* ZnSiAs₂ in R3m, No. 160, Ga_Zn defect, 14.3% Ga: DFT (PBE) electronic density of states near the Fermi level (within about 0.4 eV) 0.175 states/eV per atom
* ordered HgS₀.₅Te₀.₅ in R3m, No. 160, Sb_Te defect, 1 in 7: DFT-LDA electronic density of states near the Fermi level (within about 0.4 eV) 0.182 states/eV per atom
* PtPd₂ in P-3m1, No. 164: r2SCAN+rVV10 (remark: doubtful) electronic density of states near the Fermi level (within about 0.4 eV) 1.523 states/eV per atom
* WTaSeTe₃ in P3m1, No. 156: rev-vdW-DF2 (remark: doubtful) electronic density of states near the Fermi level (within about 0.4 eV) 0.470 states/eV per atom
* CoNi₂Si₆ in Immm, No. 71: DFT (PBE) electronic density of states near the Fermi level (within about 0.4 eV) 0.189 states/eV per atom
* Mg₂ZnSi₂GeP₆ in Cm, No. 8: DFT (PBE) electronic density of states near the Fermi level (within about 0.4 eV) 0.239 states/eV per atom
* IrAgSi₂ in Pmn2₁, No. 31, Co_Ir defect, 25% Co: r2SCAN+SOC electronic density of states near the Fermi level (within about 0.4 eV) 0.351 states/eV per atom
* hexagonal close-packed Al: DFT (PBE) electronic density of states near the Fermi level (within about 0.4 eV) 0.414 states/eV per atom
* Al₃N₂As in Imm2, No. 44, As_Al⁰ defect (4-fold site), 30-atom cell: r2SCAN+SOC electronic density of states near the Fermi level (within about 0.4 eV) 0.088 states/eV per atom
* CdI2-type HfTe₂: DFT (PBE) electronic density of states near the Fermi level (within about 0.4 eV) 0.256 states/eV per atom
* TiMoSi₂ in Pmm2, No. 25, Ge_Si defect (next to 2 Mo, 6 Si and 4 Ti), 1 in 16: revTPSS electronic density of states near the Fermi level (within about 0.4 eV) 0.447 states/eV per atom
* NiAsSe3 in C2/m: rev-vdW-DF2 electronic density of states near the Fermi level (within about 0.4 eV) 0.578 states/eV per atom
* YCo₂Au₂As₂ in Pm, No. 6: r2SCAN meta-GGA electronic density of states near the Fermi level (within about 0.4 eV) 0.541 states/eV per atom, spin polarization near the Fermi level -39.18 %
* Rh in Fm-3m, No. 225, Rhᵢ⁰ defect, 27-atom cell: r2SCAN meta-GGA electronic density of states near the Fermi level (within about 0.4 eV) 1.277 states/eV per atom
* SnGe₆C in P3m1, No. 156: DFT (PBEsol) electronic density of states near the Fermi level (within about 0.4 eV) 0.083 states/eV per atom
* TiMoTe₄ in P-6m2, No. 187, Sb_Te defect (next to 3 Mo), 1 in 16: rev-vdW-DF2 electronic density of states near the Fermi level (within about 0.4 eV) 0.567 states/eV per atom
* L21 NbRu₂Al, Nb_Ru⁰ defect, 32-atom cell: r2SCAN meta-GGA electronic density of states near the Fermi level (within about 0.4 eV) 0.321 states/eV per atom
* Hf₂GaSb₃ in P-4m2, No. 115: DFT (PBE) electronic density of states near the Fermi level (within about 0.4 eV) 0.362 states/eV per atom
* Si₄Ge₃C in P-43m, No. 215: GFN1-xTB (tight binding) electronic density of states near the Fermi level (within about 0.4 eV) 0.167 states/eV per atom, arithmetic mean of the Voigt and Reuss shear moduli 46.54 GPa, modulus of elasticity (Hill average) 120.8 GPa, energy of mixing ΔE_mix (reference states: SiGe and SiC, both in space group F-43m) 138.2 meV/atom, Hill-averaged Poisson ratio 0.298, empirically estimated Vickers hardness 7.028 GPa
* MoSiC₂ in P6₃mc, No. 186, Ga_Si defect, 1 in 8: r2SCAN meta-GGA electronic density of states near the Fermi level (within about 0.4 eV) 0.397 states/eV per atom
* PtPd₃Ge₄ in Pm, No. 6: DFT (PBE) electronic density of states near the Fermi level (within about 0.4 eV) 0.301 states/eV per atom
* NbWS₂Se₂ in P3m1, No. 156, As_S defect (next to 3 Nb), 1 in 8: GFN1-xTB (tight binding) electronic density of states near the Fermi level (within about 0.4 eV) 0.608 states/eV per atom
* ordered Ta₀.₅Nb₀.₅P in Cm, No. 8, P_Ta⁰ defect (site 1 of 3), 36-atom cell: r2SCAN meta-GGA electronic density of states near the Fermi level (within about 0.4 eV) 0.312 states/eV per atom
* Fe in Cmcm, under +1.5% of biaxial strain in the (10-10) plane: MS2 (remark: doubtful) electronic density of states near the Fermi level (within about 0.4 eV) 1.350 states/eV per atom